Simulation summary

When the reaction O-H* + Hf(NMe2)4 → O-Hf(NMe2)3* + HNMe2 (Hf(NMe2)4 = tetrakis(dimethylamido)hafnium) on methylated amorphous SiO2 (a model of SiOCH), with 2.8 Si-CH3 and 1.4 OH per nm² (1.45 nm² cell, gas at 10 Pa) is calculated with transition-state theory on optB88-vdW//r²SCAN+rVV10 (remark: r2SCAN+rVV10 missed its lab check on sticking probabilities; an upper limit; no saddle was found; one patch of a glass that a learned potential made; the slab may have a lower form), the log10 of the reaction probability per collision (250 °C) is 0.0.
We ran transition-state theory on r²SCAN+rVV10 on the reaction [C2H3O2]* + Mo(C6H6)2 → [C2H3O2]Mo(C6H6)* + C6H6 at a full inhibitor layer of acetic acid (bound by AcOH → C2H3O2* + ½ H2; 5.6 per nm²) on bare TiN(100) (1.78 nm² cell, gas at 10 Pa) (remark: not checked against measurements; a structure isn't fully relaxed; from a constrained structure, not a true saddle; with estimated vibrations) and found that its log10 of the reaction probability per collision (250 °C) is -34.1.
We ran transition-state theory on rev-vdW-DF2//r²SCAN+rVV10 on the reaction O-H* + Hf(NEtMe)4 → O-Hf(NEtMe)3* + HNEtMe (Hf(NEtMe)4 = tetrakis(ethylmethylamido)hafnium) on a-Al2O3 (7.2 OH/nm²) (2.22 nm² cell, gas at 10 Pa) (remark: this method missed its lab check on sticking probabilities; an upper limit; no saddle was found; one patch of a glass that a learned potential made; the slab has a lower form; with estimated vibrations) and found that its log10 of the reaction probability per collision (250 °C) is 0.0.
When the gas-phase reaction MoOF4 + C6H5OH → Mo(OC6H5)(OH)F4 (second reactant: a molecular model of a phenolic hydroxyl; surface modeled: an oxidised carbon mask, or a resist) is calculated with transition-state theory with Eckart tunneling on ωB97M-V//ωB97X-D3(BJ) (ωB97X-V for some structures) (remark: not checked against measurements), the log10 of the reaction probability per collision (100 °C, high-pressure limit) is -19.1, the log10 of the reaction probability per collision (200 °C, high-pressure limit) is -16.4, the log10 of the reaction probability per collision (300 °C, high-pressure limit) is -14.6 and the log10 of the reaction probability per collision (400 °C, high-pressure limit) is -13.3.
We ran transition-state theory on r²SCAN+rVV10 on the reaction TiI4 → TiI3* + I* on bare Ru(0001) slab (1.01 nm² cell, gas at 10 Pa) (remark: this method missed its lab check on sticking probabilities; a lower path may exist) and found that its log10 of the reaction probability per collision (250 °C) is 0.0.
When the addition channel of the gas-phase WO2Cl2 + H2O reaction leading to WO(OH)2Cl2 is calculated with transition-state theory with Eckart tunneling on ωB97M-V//ωB97X-D3(BJ) (remark: not checked against measurements; may be far slower at low pressure), the log10 of the reaction probability per collision (100 °C, high-pressure limit) is -10.8, the log10 of the reaction probability per collision (200 °C, high-pressure limit) is -9.6, the log10 of the reaction probability per collision (300 °C, high-pressure limit) is -8.8 and the log10 of the reaction probability per collision (400 °C, high-pressure limit) is -8.1.
When the gas-phase abstraction Si(CH3)3(N(CH3)2) + H → Si(CH2)(CH3)2(N(CH3)2) + H2 is calculated with transition-state theory with Eckart tunneling on ωB97M-V//ωB97X-D3(BJ), the log10 of the reaction probability per collision (100 °C, high-pressure limit) is -7.1, the log10 of the reaction probability per collision (200 °C, high-pressure limit) is -6.2, the log10 of the reaction probability per collision (300 °C, high-pressure limit) is -5.6 and the log10 of the reaction probability per collision (400 °C, high-pressure limit) is -5.1.
When the reaction O-H* + MoO2Br2 → O-MoO2Br* + HBr on a-Ta2O5 (4.7 OH/nm²) (1.27 nm² cell, gas at 10 Pa) is calculated with transition-state theory on r²SCAN+rVV10 (remark: this method missed its lab check on sticking probabilities; a lower path may exist; one patch of a glass that a learned potential made; the slab has a lower form; with estimated vibrations), the log10 of the reaction probability per collision (250 °C) is 0.0.